Simulation summary

According to r2SCAN meta-GGA, a Ga atom (bonded to 4 O; 2.57 Å from the defect) at interstitial H (charge -1; as H on metal; nearest metals Ga at 1.7 Å, Ga at 1.8 Å, Ga at 2.6 Å, Ga at 3.2 Å and Ga at 3.4 Å) in Ga2O3 with an amorphous structure (remark: not checked against measurements; a learned potential made the glass; usually not the lowest form at this charge; without the cell's charged background, about 0.2 eV higher per unit of positive charge; with the core hole its sign may differ) has an initial-state Ga 1s binding-energy shift (relative to its element's mean in the defect-free film) of -0.03 eV and an initial-state Ga 1s binding-energy shift (relative to the same atom without the defect) of -0.01 eV.
According to r2SCAN meta-GGA, a Ga atom (bonded to 4 O; 3.94 Å from the defect) at interstitial H (charge -1; as H on metal; nearest metals In at 1.7 Å, Zn at 2.7 Å, In at 2.7 Å, Zn at 3.9 Å and Ga at 3.9 Å) in low-density amorphous InGaZnO4 (5.53 g/cm³) (remark: not checked against measurements; a learned potential made the glass; usually not the lowest form at this charge; includes a lasting rearrangement of the glass; without the cell's charged background, about 0.2 eV higher per unit of positive charge; with the core hole its sign may differ) has an initial-state Ga 1s binding-energy shift (relative to its element's mean in the defect-free film) of 0.13 eV and an initial-state Ga 1s binding-energy shift (relative to the same atom without the defect) of -0.07 eV.
At the r2SCAN meta-GGA level, a Ga atom (neighbours O at 1.80, 1.84, 1.85 and 1.88 Å; nearest metal In at 3.01 Å) in amorphous In-Ga-Zn oxide (In:Ga:Zn = 1:3:2) (defect-free, quenched sample 5) (remark: not checked against measurements; a learned potential made the glass) shows an initial-state Ga 1s binding-energy shift (relative to its element's mean in the defect-free film) of 0.10 eV.
According to r2SCAN meta-GGA, a Ga atom (bonded to 5 O; 3.96 Å from the defect) at an O vacancy (charge +2; the missing O was bonded to 2 In and 2 Ga; nearest metals Ga at 2.2 Å, In at 2.3 Å, In at 2.5 Å, Ga at 2.8 Å and Zn at 3.3 Å) in amorphous In-Ga-Zn-O (In:Ga:Zn = 4:1:1) (remark: not checked against measurements; a learned potential made the glass; includes a lasting rearrangement of the glass; without the cell's charged background, about 0.2 eV higher per unit of positive charge; with the core hole its sign may differ) has an initial-state Ga 1s binding-energy shift (relative to its element's mean in the defect-free film) of 0.25 eV and an initial-state Ga 1s binding-energy shift (relative to the same atom without the defect) of 0.44 eV.